Calculated properties

Compound; Space group; Case; Functional; Remark; Result
CaMgGe (100) surface; Pnma, orthorhombic; 18.5 Å thin film; r2SCAN+rVV10; -; electron affinity χ 1.88 eV
ordered Hf0.25Ti0.75Zn2; P3m1, trigonal; -; DFT-r2SCAN; -; "lattice parameter a 5.061 Å; lattice parameter c 8.175 Å"
Y2Cu2Ga; Cmmm, orthorhombic; -; DFT-r2SCAN; -; D(E) averaged from about 0.2 eV below to about 0.2 eV above EF 0.584 states/eV per atom
ordered Sc0.4In0.6N; R3m, rhombohedral; -; PET-OMAD-S (machine-learned potential); -; bulk modulus K 136 GPa
Pd2SbTe3; P-3, trigonal; tin-on-antimony substitution, 1/6 substitution; MS-PBEl; -; D(E) averaged from about 0.4 eV below to about 0.4 eV above EF 0.459 states/eV per atom
Pd6CuAl2; Fmmm, orthorhombic; -; PET-MAD-S 1.6 (machine-learned potential); without LO-TO splitting; highest Γ-point phonon frequency 314 cm-1
ScFeCo2Sb2; Pmn2_1, orthorhombic; -; MACE-MPA-0 (machine-learned potential); without LO-TO splitting; highest Γ-point phonon frequency 233 cm-1
Ti2VSn; P4/mmm; (110) surface, 11.7 Å film; DFT (LDA); doubtful: it includes the strain energy of another functional's geometry; surface energy γ 1.86 J/m^2
Cu3ScIn2O6; C2/m, monoclinic; -; DFT-PBEsol; doubtful; "orientationally averaged electronic relative permittivity εr,∞ 5.720; polarization-averaged long-wavelength refractive index 2.392"
SrMg2In6; Immm; (100) surface, 8.9 Å film; TM; doubtful: it includes the strain energy of another functional's geometry; surface energy γ 0.76 J/m^2
Hf8C5N3; R-3m; neutral N vacancy, 32-atom cell, from the pure elements; DFT-PBEsol; -; E_form 3.60 eV
CuAl2Se4; I-42m; -; r2SCAN+D4; -; D(E) averaged from about 0.4 eV below to about 0.4 eV above EF 0.511 states/eV per atom